Simulation summary

Compound; System; Theory; Remark; Result
hydrogen-covered AlN(0001̄); reaction AlCH3(g) → AlCH3* (adsorption of a growth species), one top atom in four left bare, the rest capped with H, 1.00 nm² cell; r²SCAN+rVV10; "not checked against measurements; includes a rearrangement of the surface"; energy of adsorption (negative = bound) -1.69 eV
atomic H adsorbate on the TiSi (210) facet terminated by both Si and Ti; axes b < c < a, 1.0 H atoms/nm², most stable site; RPBE on rescaled rev-vdW-DF2 geometries; the same calculation in rev-vdW-DF2 missed its lab check on pure metals; adsorption energy of H relative to ½ H₂(g) (negative = exothermic) -0.08 eV
InAs (111)B (clean, 2x2 reconstruction); reaction As2(g) → As2* (adsorption of a growth species), cell cross-section 1.92 nm² parallel to the surface; RPBE//r²SCAN+rVV10; "not checked against measurements; a bond of the slab itself opens"; adsorption energy Ead (more negative means stronger binding) -0.06 eV
atomic N on the Al-terminated NiAl(100) surface; 1.5 N atoms/nm², most stable site; BEEF-vdW on rescaled rev-vdW-DF2 geometries; "the same calculation in rev-vdW-DF2 missed its lab check on pure metals; the clean slab may be magnetic"; adsorption energy for NH₃(g) + * → N* + 3/2 H₂(g) (negative if exothermic) -0.40 eV
one H2O molecule on free-standing graphene with a four-atom hole (one C and its three neighbours); -; HSE06-D3(BJ) on r²SCAN+rVV10 geometries; r2SCAN+rVV10 missed its lab check on the few such cases measured; E(physisorbed system) − E(clean surface) − E(free adsorbate) -0.158 eV
atomic O on the Si-terminated ZrSi2(021) surface; axes c < a < b, 1.6 O atoms/nm², most stable site; rev-vdW-DF2; this method missed its lab check on pure metals; O adsorption energy E_ads referenced to gas-phase H₂O minus H₂ (negative values are exothermic) -1.54 eV
one Ne atom on free-standing monolayer h-BN with a triangular 16-atom hole (ten B and six N) whose 12 rim atoms are replaced by O; inequivalent top and bottom sides of the relaxed defect, top assigned to one of them by convention; HSE06-D3(BJ) on r²SCAN+rVV10 geometries; r2SCAN+rVV10 missed its lab check on the few such cases measured; upper-side physisorption energy E_ads, negative for binding -0.013 eV
F adsorbed on Mo(111); fluorine coverage of 1.9 nm⁻², most stable position; rev-vdW-DF2; this method missed its lab check on pure metals; E_ads of F vs. HF(g) − ½ H₂(g), negative if exothermic -1.54 eV